Simulation summary

Calculations on a substitutional bromine impurity at the sulfur site (Br_S) in Mn2GeS4 [I4_1/amd] (1/16 substitution) with BLYP yield an average DOS within approximately ±0.4 eV of the Fermi level of 0.668 states/eV per atom, a spin polarization near the Fermi level of -20.18 %, a total magnetization of the cell of 27.15 Bohr magnetons and a largest local magnetic moment (spin contribution) of 3.457 Bohr magnetons.